DFT results

Co3NiB2 in Pma2, double counting: fixed, bands: r2scan, kelvin: 600 by r²SCAN+DMFT at 600 K with a fixed double counting, paramagnetic, with an assumed rate for phonons -> resistivity at 600 K by DMFT 71 μΩ cm